Simulation summary

GaInPAs [P3m1, #156] / r²SCAN / crystallographic density Dx: 4.972 g/cm3 / average nearest-neighbor distance ⟨dNN⟩: 2.437 Å / unit-cell edge length a: 4.080 Å / unit cell dimension c: 6.729 Å / average distance from the Ga site to its 4 nearest neighbors: 2.459 Å